First-principles data

Compound; Space group; Theory; Result
Zr₃Co₂Cu₃; #189; r²SCAN; "mass density 7.747 g/cm3; average distance from each atom to its closest neighbor 2.584 Å; lattice constant a 6.647 Å; c lattice constant 3.261 Å; average of the 12 shortest interatomic distances from the Zr site 2.852 Å"
Au3In4Sn; P4mm; r²SCAN; "mass density 10.75 g/cm3; average distance from each atom to its closest neighbor 3.013 Å; lattice constant a 3.562 Å; c lattice constant 14.24 Å; average Au-site bond length (first coordination sphere) 3.132 Å"
CeAgCd2; P42/mmc; PBEsol; "mass density 8.654 g/cm3; average distance from each atom to its closest neighbor 2.975 Å; lattice constant a 7.555 Å; c lattice constant 6.358 Å"
Hf₂MoSnTe₆S₂; #10; r²SCAN+rVV10; "mass density 6.681 g/cm3; average distance from each atom to its closest neighbor 2.682 Å; lattice constant a 9.361 Å; cell parameter along the b axis 3.853 Å; c lattice constant 9.658 Å; β (conventional cell) 90.70 deg"
C₃F₅AuClN; #11; HSE06+D3; "mass density 3.403 g/cm3; average distance from each atom to its closest neighbor 1.437 Å; lattice constant a 5.203 Å; cell parameter along the b axis 7.023 Å; c lattice constant 10.19 Å; β (conventional cell) 98.54 deg"
Pb₄SSeTe₂; #10; HSE06; "mass density 7.979 g/cm3; average distance from each atom to its closest neighbor 3.091 Å"
Mn₃CrCoGe₃; #182; PBEsol; "mass density 7.957 g/cm3; average distance from each atom to its closest neighbor 2.420 Å; lattice constant a 7.010 Å; c lattice constant 4.842 Å; average of the 8 shortest interatomic distances from the Cr site 2.457 Å"
Nb₂MoTe₆; #12; r²SCAN+rVV10; "mass density 7.162 g/cm3; average distance from each atom to its closest neighbor 2.727 Å; lattice constant a 17.65 Å; cell parameter along the b axis 3.646 Å; c lattice constant 8.124 Å; β (conventional cell) 111.7 deg"